Simulation summary

| Compound | Space group | Case | Theory | Remark | Workfunction [eV] |
|---|---|---|---|---|---|
| intermetallic RhPd₄(101̄1) surface | R3̄m | d_slab = 4.7 Å | GGA-PBEsol | - | 5.2 |
| hafnium titanium silicide HfTiSi | Pnma | (010) slab, d_slab = 7.3 Å | HSE | - | 3.8 |
| TiNbV | P4/nmm | (110) surface, 8.9 Å film | r²SCAN | - | 4.6 |
| barium zirconium phosphide BaZrP₂ | R3̄m | (112̄0) slab, d_slab = 9.8 Å | vdW-DF-cx | - | 3.1 |
| titanium vanadium carbide Ti₂V₃C₄ | C2/m | (001) slab, d_slab = 12.7 Å | HISS | - | 3.0 |
| intermetallic Mo₂RuNi | - | (100)-oriented film, thickness ≈ 8 Å, indexed as {110} in the underlying tetragonal cell | HSE | - | 4.4 |
| Hf₂Se₂Te₄Ti | - | 2D sheet | v2-sregTM | - | 5.1 |
| Heusler Cu₂GaSc(110) surface | Fm3̄m | d_slab = 4.3 Å | r2SCAN+SOC | - | 3.7 |
| Ti2CuH2 | I4/mmm | (100) surface, 9.3 Å film | HSE | - | 3.8 |
| chromium arsenide Cr₂As | P4/nmm | (100) slab, d_slab = 8.7 Å | GGA-PBEsol | doubtful | 4.3 |
| intermetallic Zr₂Ni₂Sn(100) surface | P4₂/mnm | d_slab = 14.0 Å | vdW-DF | - | 3.2 |
| intermetallic TaPtZn₂(110) surface | P4mm | d_slab = 4.0 Å | HSE | - | 4.4 |
| PdNiCuIn2 | P3m1 | (11-20) surface, 6.4 Å film | GGA-PBEsol | - | 4.5 |
| intermetallic BaPtGa₃(100) surface | I4mm | d_slab = 6.7 Å | optB88-vdW | - | 3.7 |
| intermetallic TiRu₃Al₂(010) surface | Cmmm | d_slab = 12.7 Å | r²SCAN | - | 4.7 |
| tantalum vanadium silicide TaVSi | Pnma | (001) slab, d_slab = 11.8 Å | HSE | - | 4.3 |